DFT results

* zinc silicon nitride [P3m1]: PBEsol bulk modulus 182 GPa
* ordered GeSe0.5Te0.5 [R-3m], under 1 GPa pressure: GLLB-SC calculated band gap 0.6 eV